Computed values

- Ti4SnS10 (C2/m, No. 12), (001) biaxial strain, ε_∥ = +3.6%, ε_⊥ = 0: rev-vdW-DF2 calculated smallest direct gap 0.379 eV
- AgF2 (Immm), +4.5% biaxial strain in the (010) plane: HSE06+D3(BJ) (remark: doubtful: the run may have ended in a false, metastable or unconverged electronic or spin state) density of states within about 0.2 eV of the Fermi level 0.151 states/eV per atom, mean Fermi velocity 8.719 10⁵ m/s